Calculated properties

LuWO4 (space group P2/c) by an independent-particle absorption spectrum (r²SCAN+U) => photovoltaic efficiency limit for an absorber thickness of 100 nm 5.6 %
Magnéli phase V4O7 by an independent-particle absorption spectrum (r²SCAN+U) => photovoltaic efficiency limit for an absorber thickness of 100 nm 3.3 %